Relaxed structures from a DFT study of interstitial O at the perfect screw dislocation in GaAs (F-43m)

They can include metastable forms and reference structures, such as a clean host or a free molecule. Learned potentials proposed many of the starting structures, and made any amorphous part.

The defect in the dipole's cell (As288Ga288O), relaxed in r2SCAN:
577
Lattice="21.2493 -19.6576 2.0034 20.655 19.6576 -2.0062 0 0 16.0337" pbc="T T T"
Ga 30.107 10.225 -0.972
As 13.846 9.343 -0.753
As 27.778 9.455 -0.756
Ga 13.841 6.893 -0.68
As 25.463 6.183 -0.556
Ga 16.159 10.176 -0.593
Ga 23.123 10.261 -0.563
As 16.164 12.628 -0.554
Ga 25.431 13.552 -0.59
As 18.508 6.126 -0.503
Ga 20.819 6.966 -0.483
As 20.809 9.421 -0.525
As 23.114 12.717 -0.502
Ga 18.469 13.473 -0.466
Ga 18.536 3.674 -0.359
As 18.457 15.927 -0.314
Ga 20.751 16.782 -0.287
Ga 40.749 0.403 0.028
As 20.675 19.232 -0.026
Ga 5.794 0.483 0.112
Ga 29.991 0.542 0.325
As 25.698 -3.658 0.372
Ga 14.115 -2.954 0.379
Ga 28.019 -2.82 0.44
As 5.692 2.923 0.384
Ga 35.99 3.608 0.436
As 33.684 2.728 0.612
Ga 8.006 3.699 0.618
As 11.849 -3.885 0.691
As 8.011 6.164 0.729
As 30.411 -6.941 0.82
Ga 11.809 -6.301 0.771
Ga 31.289 6.95 0.907
As 10.337 9.404 0.976
As 31.292 9.407 0.984
As 9.459 -6.976 1.119
Ga 10.33 6.945 1.058
Ga 32.733 -6.169 1.2
As 28.945 6.242 1.217
Ga 12.674 10.16 1.209
As 32.728 -3.697 1.265
As 12.724 2.789 1.328
Ga 28.956 3.819 1.293
Ga 26.618 10.269 1.295
As 15.014 6.098 1.377
As 17.324 9.379 1.432
As 24.296 9.454 1.425
As 26.619 12.732 1.366
Ga 14.989 13.439 1.436
Ga 7.04 -2.769 1.53
Ga 15.027 3.64 1.522
As 21.989 6.157 1.529
Ga 17.33 6.924 1.479
Ga 24.3 7 1.455
Ga 19.636 10.217 1.482
As 19.627 12.672 1.536
Ga 21.936 13.513 1.53
As 4.741 -3.645 1.589
Ga 35.053 -2.948 1.591
As 26.665 2.901 1.584
As 10.71 -0.569 1.659
As 19.706 2.853 1.683
Ga 22.008 3.703 1.67
As 21.904 15.966 1.692
As 34.94 -0.497 1.916
Ga 12.942 0.373 1.915
Ga 26.605 0.432 1.909
As 17.491 -0.452 2.024
As 24.334 -0.397 1.984
Ga 2.294 0.438 2.007
Ga 19.781 0.406 1.972
Ga 37.252 0.37 2.011
As 6.959 -0.333 2.098
As 20.018 -16.805 2.295
Ga 22.318 -15.951 2.309
As 22.19 -3.692 2.278
Ga 17.557 -2.903 2.269
Ga 24.493 -2.839 2.31
As 22.289 -13.497 2.444
As 19.918 -6.989 2.438
Ga 22.227 -6.145 2.438
As 15.259 -3.753 2.4
As 37.181 2.811 2.389
Ga 4.54 3.732 2.407
Ga 17.63 -12.744 2.493
Ga 24.6 -12.66 2.515
As 17.62 -10.286 2.542
As 24.594 -10.202 2.542
Ga 19.933 -9.445 2.489
Ga 15.275 -6.207 2.537
As 15.315 -13.586 2.594
As 26.91 -6.903 2.594
As 29.264 -3.626 2.582
Ga 10.609 -2.916 2.611
Ga 26.908 -9.358 2.671
As 9.176 3.016 2.72
Ga 32.487 3.633 2.743
Ga 12.965 -9.48 2.76
As 12.966 -7.03 2.773
Ga 29.244 -6.097 2.763
As 32.48 6.098 2.837
Ga 30.016 0.611 2.898
Ga 30.111 10.242 3.041
Ga 9.077 0.61 3.068
As 11.522 6.115 3.134
As 33.931 -7.055 3.2
Ga 8.289 -6.105 3.188
Ga 11.524 3.647 3.229
Ga 31.579 -2.94 3.294
As 30.137 3.009 3.257
Ga 13.84 6.926 3.342
Ga 27.785 6.993 3.281
As 13.828 9.388 3.279
As 27.786 9.451 3.274
As 8.315 -3.634 3.363
Ga 16.152 10.191 3.419
Ga 23.122 10.252 3.447
Ga 25.43 13.544 3.411
As 18.502 6.113 3.507
As 25.466 6.186 3.452
Ga 20.813 6.958 3.523
As 20.809 9.412 3.483
As 16.142 12.646 3.462
As 23.116 12.707 3.505
Ga 18.454 13.483 3.548
As 36.237 -3.764 3.582
As 16.214 2.813 3.586
Ga 25.487 3.733 3.566
Ga 38.535 -2.912 3.705
Ga 3.548 -2.836 3.655
As 23.183 2.889 3.69
Ga 18.524 3.659 3.651
As 18.424 15.938 3.704
Ga 20.726 16.789 3.729
As 27.91 -0.335 3.891
As 38.477 -0.459 3.956
As 3.391 -0.396 3.997
As 20.95 -0.423 3.995
Ga 16.256 0.374 3.968
Ga 23.226 0.44 3.964
Ga 33.944 0.368 4.038
Ga 40.764 0.401 4.007
As 20.641 19.238 4.006
As 13.93 -0.481 4.068
Ga 5.657 0.44 4.079
Ga 21.017 -2.874 4.247
As 31.708 -0.584 4.218
As 23.488 -16.771 4.289
Ga 18.836 -15.999 4.331
As 18.722 -3.728 4.284
Ga 18.755 -6.182 4.435
As 25.685 -3.639 4.372
Ga 14.072 -2.926 4.387
Ga 27.993 -2.776 4.425
As 5.714 2.91 4.396
As 18.806 -13.543 4.475
As 25.765 -13.472 4.526
Ga 21.118 -12.698 4.457
As 21.105 -10.241 4.496
Ga 23.42 -9.4 4.53
As 16.448 -7.024 4.526
As 23.406 -6.942 4.466
Ga 35.997 3.63 4.457
Ga 14.149 -12.765 4.643
Ga 16.456 -9.478 4.563
Ga 25.72 -6.098 4.55
As 33.693 2.777 4.64
Ga 28.077 -12.651 4.695
As 14.145 -10.314 4.713
As 28.076 -10.2 4.698
As 11.741 -3.665 4.678
Ga 8 3.839 4.679
As 30.409 -6.965 4.837
Ga 11.757 -6.151 4.774
As 7.99 6.262 4.755
Ga 30.401 -9.419 4.927
Ga 31.283 6.93 4.906
As 10.337 9.427 4.989
As 31.288 9.392 4.986
As 9.45 -6.952 5.137
Ga 10.335 6.966 5.067
Ga 32.768 -6.318 5.189
As 32.82 -3.908 5.206
As 28.967 6.139 5.247
Ga 12.659 10.211 5.263
Ga 26.606 10.28 5.301
As 12.719 2.738 5.368
Ga 28.968 3.667 5.365
As 15.011 6.078 5.382
As 17.324 9.376 5.435
As 24.292 9.446 5.434
As 26.602 12.733 5.378
Ga 7.063 -2.812 5.503
Ga 15.026 3.613 5.538
As 21.984 6.155 5.536
Ga 17.327 6.918 5.486
Ga 24.295 6.991 5.463
Ga 19.638 10.217 5.487
As 19.633 12.673 5.536
Ga 14.973 13.451 5.465
Ga 21.944 13.518 5.532
As 4.751 -3.66 5.589
Ga 35.081 -2.97 5.595
As 26.64 2.924 5.592
Ga 9.042 0.559 5.674
As 19.706 2.85 5.686
Ga 22.007 3.703 5.669
As 21.916 15.973 5.688
As 35.159 -0.516 5.93
Ga 19.774 0.401 5.946
Ga 26.718 0.489 5.856
As 17.492 -0.461 5.97
As 6.836 -0.39 6.027
As 24.42 -0.383 5.98
Ga 37.399 0.371 6.023
Ga 12.847 0.331 6.132
Ga 2.281 0.438 6.056
As 20.017 -16.81 6.298
Ga 22.317 -15.96 6.311
As 22.178 -3.687 6.284
Ga 17.553 -2.909 6.265
Ga 24.472 -2.83 6.303
Ga 22.231 -6.142 6.448
As 15.256 -3.763 6.382
As 37.207 2.806 6.388
Ga 4.535 3.733 6.39
As 22.29 -13.505 6.45
Ga 17.634 -12.736 6.504
Ga 24.601 -12.662 6.524
Ga 19.935 -9.44 6.501
As 19.921 -6.985 6.451
Ga 15.273 -6.217 6.532
As 15.321 -13.571 6.612
As 17.622 -10.28 6.556
As 24.588 -10.208 6.55
As 26.891 -6.928 6.594
As 29.203 -3.644 6.561
Ga 12.96 -9.488 6.733
Ga 26.907 -9.385 6.673
As 12.956 -7.033 6.72
As 31.721 -0.654 6.734
As 9.172 2.874 6.653
Ga 29.207 -6.1 6.756
Ga 10.608 -3.016 6.825
Ga 32.444 3.627 6.777
As 32.459 6.092 6.849
Ga 30.107 10.225 7.046
Ga 31.577 -3.066 7.074
As 10.695 -0.59 7.083
As 11.508 6.112 7.136
Ga 8.268 -6.112 7.211
Ga 11.48 3.648 7.204
As 33.893 -6.985 7.293
Ga 13.838 6.903 7.341
Ga 27.774 7.008 7.252
As 13.841 9.358 7.274
As 27.777 9.455 7.264
As 8.272 -3.654 7.404
As 30.142 2.8 7.355
Ga 16.157 10.184 7.424
Ga 25.432 13.553 7.427
As 18.51 6.124 7.515
As 25.464 6.18 7.459
Ga 20.82 6.965 7.533
As 20.812 9.42 7.492
Ga 23.125 10.259 7.453
As 16.156 12.638 7.462
As 23.117 12.715 7.515
Ga 18.464 13.477 7.549
As 36.192 -3.754 7.635
As 16.239 2.818 7.601
Ga 25.468 3.727 7.598
Ga 38.5 -2.911 7.736
Ga 3.565 -2.828 7.653
As 23.168 2.885 7.695
Ga 18.538 3.673 7.657
As 18.441 15.93 7.699
Ga 20.74 16.783 7.726
Ga 33.82 0.317 7.847
Ga 23.222 0.435 7.942
As 38.445 -0.462 8.037
As 3.492 -0.383 8.008
As 20.927 -0.421 7.991
As 27.731 -0.409 7.965
Ga 16.423 0.382 7.97
As 20.667 19.233 7.993
As 14.184 -0.504 8.055
Ga 29.998 0.363 8.078
Ga 40.73 0.4 8.053
Ga 5.794 0.485 8.13
As 23.479 -16.767 8.302
Ga 18.848 -15.991 8.339
As 18.713 -3.723 8.294
Ga 21.014 -2.871 8.259
Ga 18.746 -6.179 8.444
As 25.62 -3.675 8.357
Ga 14.118 -2.955 8.397
Ga 27.907 -2.84 8.43
As 5.693 2.926 8.402
Ga 35.996 3.601 8.447
As 18.812 -13.54 8.482
As 25.768 -13.468 8.538
Ga 21.121 -12.699 8.463
As 21.105 -10.245 8.504
Ga 23.417 -9.407 8.541
As 16.435 -7.019 8.536
As 23.398 -6.955 8.478
Ga 16.444 -9.477 8.573
Ga 25.71 -6.121 8.559
As 33.685 2.723 8.61
Ga 8.007 3.704 8.635
Ga 14.133 -12.758 8.654
Ga 28.074 -12.622 8.741
As 14.122 -10.293 8.721
As 28.077 -10.17 8.726
As 11.851 -3.885 8.709
As 8.012 6.172 8.747
As 30.39 -6.925 8.836
Ga 11.809 -6.301 8.789
Ga 30.409 -9.395 8.944
Ga 31.288 6.939 8.921
As 10.337 9.419 8.994
As 31.29 9.399 9
As 9.46 -6.976 9.137
Ga 10.331 6.956 9.076
Ga 32.672 -6.092 9.248
As 28.945 6.221 9.228
Ga 12.663 10.211 9.222
As 32.636 -3.563 9.274
As 12.726 2.788 9.346
Ga 28.927 3.792 9.281
Ga 26.617 10.272 9.312
As 15.017 6.097 9.39
As 17.325 9.382 9.445
As 24.296 9.451 9.442
As 26.618 12.734 9.383
Ga 14.977 13.469 9.442
Ga 7.042 -2.769 9.546
Ga 15.029 3.639 9.536
As 21.989 6.154 9.545
Ga 17.331 6.927 9.494
Ga 24.299 6.996 9.47
Ga 19.637 10.219 9.496
As 19.627 12.673 9.548
Ga 21.936 13.513 9.543
As 4.743 -3.644 9.605
Ga 35.002 -2.909 9.637
As 26.642 2.911 9.602
As 10.712 -0.569 9.676
As 19.707 2.85 9.699
Ga 22.008 3.7 9.685
As 21.903 15.966 9.701
O 30.576 -0.328 9.803
Ga 12.944 0.372 9.933
Ga 26.606 0.458 9.932
As 17.497 -0.454 10.039
As 34.861 -0.469 9.953
As 24.342 -0.399 10
Ga 2.288 0.44 10.024
Ga 19.788 0.403 9.985
Ga 37.204 0.373 10.042
As 6.961 -0.333 10.113
As 20.014 -16.806 10.313
Ga 22.317 -15.951 10.327
As 22.183 -3.693 10.299
Ga 17.563 -2.906 10.288
Ga 24.485 -2.843 10.331
As 15.263 -3.755 10.418
As 37.174 2.815 10.41
Ga 4.54 3.737 10.423
As 22.29 -13.496 10.461
Ga 17.628 -12.747 10.509
Ga 24.602 -12.653 10.533
Ga 19.931 -9.447 10.507
As 19.915 -6.99 10.456
Ga 22.225 -6.147 10.457
As 29.124 -3.56 10.515
As 15.311 -13.591 10.608
As 17.617 -10.289 10.559
As 24.6 -10.193 10.56
As 26.92 -6.874 10.614
Ga 15.275 -6.209 10.554
Ga 10.61 -2.916 10.629
Ga 31.134 -2.117 10.646
Ga 26.914 -9.337 10.692
As 9.178 3.017 10.736
Ga 12.964 -9.485 10.776
As 12.966 -7.034 10.79
Ga 29.264 -6.053 10.788
Ga 32.504 3.612 10.751
As 32.478 6.082 10.851
Ga 9.078 0.612 11.083
As 11.524 6.118 11.148
Ga 30.112 10.239 11.056
As 33.906 -6.993 11.229
Ga 8.289 -6.105 11.206
As 30.132 3.01 11.234
Ga 11.525 3.65 11.244
Ga 13.841 6.932 11.348
Ga 27.784 6.991 11.289
As 13.83 9.393 11.276
As 27.786 9.449 11.285
As 8.315 -3.634 11.38
Ga 29.957 0.623 11.371
Ga 16.151 10.2 11.429
Ga 25.428 13.544 11.427
As 18.503 6.113 11.521
As 25.464 6.186 11.47
Ga 20.814 6.958 11.539
As 20.808 9.413 11.498
Ga 23.121 10.252 11.462
As 16.142 12.654 11.464
As 23.114 12.707 11.52
As 36.215 -3.741 11.611
As 16.215 2.811 11.6
Ga 25.476 3.736 11.6
Ga 18.454 13.485 11.558
Ga 38.515 -2.907 11.718
Ga 3.547 -2.835 11.667
As 23.177 2.886 11.709
Ga 18.526 3.658 11.667
As 18.432 15.941 11.706
Ga 20.731 16.79 11.738
As 38.456 -0.454 11.975
As 3.392 -0.395 12.009
As 20.951 -0.425 12.012
As 27.802 -0.35 11.968
Ga 16.259 0.373 11.982
Ga 23.228 0.437 11.984
Ga 40.748 0.402 12.023
As 20.645 19.239 12.013
As 13.932 -0.483 12.084
Ga 5.658 0.441 12.093
Ga 33.908 0.381 12.132
As 23.488 -16.768 12.306
Ga 18.832 -16 12.348
As 18.727 -3.729 12.307
Ga 21.025 -2.875 12.276
As 25.671 -3.645 12.403
Ga 14.073 -2.927 12.404
As 5.714 2.911 12.411
As 18.804 -13.543 12.492
As 25.769 -13.465 12.543
Ga 21.116 -12.698 12.474
As 21.104 -10.242 12.513
Ga 23.419 -9.401 12.547
As 16.447 -7.026 12.544
As 23.404 -6.944 12.486
Ga 18.755 -6.183 12.454
Ga 27.977 -2.792 12.478
Ga 36 3.641 12.479
Ga 16.455 -9.481 12.58
Ga 25.718 -6.102 12.576
As 31.683 -0.514 12.589
Ga 14.146 -12.772 12.659
Ga 28.082 -12.636 12.711
As 14.143 -10.319 12.729
As 28.088 -10.18 12.715
As 11.741 -3.666 12.695
As 33.695 2.796 12.673
Ga 8 3.841 12.693
Ga 11.757 -6.152 12.79
As 7.991 6.264 12.768
Ga 30.412 -9.374 12.938
As 30.452 -6.914 12.851
Ga 31.288 6.925 12.924
As 10.342 9.432 12.996
As 31.288 9.388 13.001
As 32.798 -3.745 13.099
Ga 10.335 6.973 13.078
As 9.45 -6.954 13.154
Ga 32.803 -6.143 13.231
As 28.966 6.146 13.253
Ga 12.669 10.202 13.262
Ga 26.605 10.279 13.315
As 12.719 2.738 13.383
Ga 28.955 3.683 13.372
As 15.011 6.078 13.391
As 17.323 9.378 13.446
As 26.601 12.732 13.393
Ga 7.061 -2.812 13.519
Ga 17.326 6.92 13.5
Ga 24.294 6.993 13.482
As 24.291 9.448 13.451
Ga 19.637 10.217 13.501
As 19.631 12.674 13.549
Ga 14.988 13.447 13.48
Ga 21.942 13.518 13.548
As 4.749 -3.659 13.603
As 26.633 2.925 13.619
Ga 15.026 3.613 13.55
As 21.983 6.156 13.553
Ga 35.03 -3.007 13.658
Ga 9.041 0.559 13.688
As 19.705 2.851 13.704
Ga 22.007 3.703 13.692
As 21.916 15.974 13.701
Ga 26.676 0.49 13.94
As 17.492 -0.46 13.986
As 35.161 -0.53 13.981
As 6.836 -0.39 14.042
As 24.394 -0.386 14.02
Ga 19.773 0.402 13.962
Ga 37.386 0.377 14.049
Ga 12.847 0.331 14.147
Ga 2.283 0.438 14.068
As 20.013 -16.808 14.316
Ga 22.315 -15.959 14.329
As 22.195 -3.685 14.316
Ga 17.553 -2.909 14.283
As 15.255 -3.763 14.399
Ga 24.497 -2.83 14.356
As 37.205 2.813 14.412
Ga 4.535 3.731 14.405
As 22.291 -13.504 14.467
Ga 17.636 -12.731 14.522
Ga 24.601 -12.661 14.541
Ga 19.937 -9.438 14.518
As 19.923 -6.982 14.469
Ga 15.272 -6.217 14.549
Ga 22.234 -6.14 14.469
As 15.322 -13.563 14.632
As 17.624 -10.276 14.573
As 24.591 -10.207 14.566
As 26.899 -6.927 14.615
As 29.25 -3.65 14.581
Ga 12.96 -9.489 14.75
Ga 26.909 -9.383 14.691
As 12.956 -7.034 14.736
As 9.171 2.874 14.667
Ga 29.22 -6.105 14.771
Ga 10.606 -3.016 14.841
Ga 32.442 3.635 14.81
As 32.464 6.099 14.872
Ga 31.655 -3.118 15.102
As 31.692 -0.671 15.086
As 10.694 -0.59 15.098
As 11.507 6.11 15.149
Ga 8.267 -6.112 15.226
Ga 11.479 3.648 15.217
As 33.923 -7.009 15.275
As 30.133 2.848 15.348
Ga 27.774 7.008 15.269
As 8.27 -3.655 15.42
As 36.25 -3.761 15.641
As 16.237 2.821 15.618
Ga 25.476 3.732 15.632
Ga 38.535 -2.91 15.749
Ga 3.564 -2.829 15.669
As 23.171 2.888 15.717
Ga 33.851 0.319 15.906
As 38.474 -0.461 16.04
As 3.492 -0.384 16.022
As 20.914 -0.42 16.013
As 27.78 -0.393 15.992
Ga 16.422 0.384 15.985
Ga 23.203 0.439 15.973
As 14.182 -0.503 16.071
As 23.48 -16.768 16.317
As 18.712 -3.721 16.312
Ga 21.012 -2.87 16.28
Ga 18.846 -15.987 16.358
As 18.814 -13.536 16.499
Ga 21.123 -12.695 16.48
As 21.109 -10.241 16.52
As 23.408 -6.947 16.495
Ga 18.746 -6.177 16.462
As 25.768 -13.47 16.554
Ga 16.446 -9.473 16.591
Ga 23.422 -9.402 16.556
As 16.435 -7.016 16.554
Ga 25.724 -6.111 16.578
Ga 14.135 -12.75 16.675
As 14.125 -10.287 16.739
As 28.079 -10.178 16.741
Ga 28.074 -12.627 16.756
Ga 30.412 -9.403 16.954
